1. NaCoMoO4(OH) (Cc): r2SCAN+U highest magnetic moment on any atom 2.57 μB, spontaneous magnetization 0.00 T, energetic preference for ferromagnetism over the lowest-lying alternative ordering -27 meV per magnetic atom
2. YFe4Cu2 (P42/mnm): r2SCAN meta-GGA magnetic moment 1.55 μB/atom